Computed values

| Formula | Symmetry | Functional | Modulus of rigidity (G) [GPa] | Elastic modulus [GPa] |
|---|---|---|---|---|
| CuAl$_{2}$O$_{4}$ | I4$_{1}$/amd, no. 141 | r2SCAN+U | 94 | 245 |